formula  symmetry  case  method  remark  highest-frequency Γ mode without LO–TO splitting [cm^-1]
ordered CdS0.2Se0.8  R3m, No. 160  -  PET-OMat-S (machine-learned potential)  without LO-TO splitting  258
Hf3 In1 Ti1  Imm2, No. 44  -  MACE-MPA-0 (machine-learned potential)  without LO-TO splitting  162
GaAl2N3  I-4m2  -3% biaxial strain in the (001) plane  GGA-PBEsol  without LO-TO splitting  811
Al1 B1 N1 P1  Pmc2_1, No. 26  -  r²SCAN  without LO-TO splitting  883
Sb2GaN2As  P3m1  on the lattice of In2GaN2As  HSE  without LO-TO splitting  497
selenious anhydride  Pmc2_1, No. 26  +3% uniaxial strain parallel to [010]  r2SCAN+D3(BJ)  without LO-TO splitting  931
Ga1 Mg1 Pt2  P4/mmm, No. 123  -  PET-OMat-S (machine-learned potential)  without LO-TO splitting  286
Be1 Cd4 S1 Se4  R3m, No. 160  -  HSE  without LO-TO splitting  536
ordered Sc2In0.5Al0.5  P-6m2, No. 187  -  PET-MAD-S 1.6 (machine-learned potential)  without LO-TO splitting  281
Cl2 O1 Zn2  P-3m1, No. 164  -  LDA  without LO-TO splitting  412
MgInAlTe4  I-4  -  GGA-PBEsol  without LO-TO splitting  320
Ir1 Mo3  Pm-3n, No. 223  pressure: 2.5 GPa  GGA-PBEsol  without LO-TO splitting  292